First-principles data

Task: estimate the r2SCAN result for triclinic AGGS [P1].
Answer: E(VB) − E(VB−1) 0.17 eV

Q: What does r2SCAN+rVV10 give for rhombohedral SrTl3Rb3Br8 [R-3m]?
A: The E(VB) − E(VB−1) is 0.00 eV.

Task: estimate the r2SCAN result for monoclinic RuK2O2F4 [C2/m].
Answer: E(VB) − E(VB−1) 1.48 eV

Task: estimate the r2SCAN+rVV10 result for orthorhombic HfMgBa2S5 [Cmc21].
Answer: E(VB) − E(VB−1) 0.02 eV

Q: What does r2SCAN+rVV10 give for monoclinic AgLaTeSe [P21/c]?
A: The E(VB) − E(VB−1) is 0.03 eV.

Q: What does r2SCAN+rVV10 give for triclinic C12H8N6O2S2 [P-1]?
A: The E(VB) − E(VB−1) is 0.10 eV.

Q: What does r2SCAN give for trigonal ThPd2Ba3O9 [P-3m1]?
A: The E(VB) − E(VB−1) is 0.00 eV.

Task: estimate the r2SCAN result for KTlSnF6 [P-31c].
Answer: E(VB) − E(VB−1) 0.14 eV

Task: estimate the r2SCAN+rVV10 result for trigonal ZrHg3O2F6 [P-3m1].
Answer: E(VB) − E(VB−1) 0.29 eV

Q: What does r2SCAN+rVV10 give for C9H6Cd2Cl3N7 [P21]?
A: The E(VB) − E(VB−1) is 0.00 eV.

Task: estimate the r2SCAN result for monoclinic Li2NaBO3 [P21/c].
Answer: E(VB) − E(VB−1) 0.00 eV

Task: estimate the r2SCAN+rVV10 result for monoclinic BiBa6P3 [P21/m].
Answer: E(VB) − E(VB−1) 0.06 eV